{"formula": "elementary step W(C2H4)F5* + * → WF5* + C2H4* on W(110)", "xc": "rev-vdW-DF2", "remark": "the saddle is mainly another motion than the bond's breaking", "transition-state W–C bond length for the bond being broken [Å]": 3.27, "imaginary frequency of the transition state (magnitude, rigid slab) [cm-1]": 62, "net Bader charge of the adsorbate at the transition state [e]": -1.96, "zero-point energy correction to the forward activation energy [eV]": 0.00}